DFT results

formula	method	remark	result
bilayer TiBr2	r²SCAN+rVV10	this method failed a lab check: normal stiffness	normal stiffness 42.5 GPa/nm
double-layer Nb2PdTe6	r²SCAN+rVV10	-	normal stiffness 55.0 GPa/nm; shear stiffness 22.0 GPa/nm; gap between the layers' outermost nuclei 2.604 Å
double-layer NiC2N2S2	r²SCAN+rVV10	this method failed a lab check: normal stiffness	normal stiffness 48.6 GPa/nm
bilayer Nb2GeTe4	r²SCAN+rVV10	-	normal stiffness 49.1 GPa/nm; shear stiffness 14.9 GPa/nm; gap between the layers' outermost nuclei 3.408 Å
bilayer PbF4	r²SCAN+rVV10	this method failed a lab check: normal stiffness	normal stiffness 108.5 GPa/nm
bilayer TaCo2Te2	r²SCAN+rVV10	-	normal stiffness 54.5 GPa/nm; shear stiffness 13.7 GPa/nm; gap between the layers' outermost nuclei 3.543 Å
bilayer NiTe	r²SCAN+rVV10	-	normal stiffness 106.3 GPa/nm; shear stiffness 30.0 GPa/nm; gap between the layers' outermost nuclei 2.972 Å
double-layer GaGeS	r²SCAN+rVV10	-	normal stiffness 45.2 GPa/nm; shear stiffness 14.5 GPa/nm; gap between the layers' outermost nuclei 3.133 Å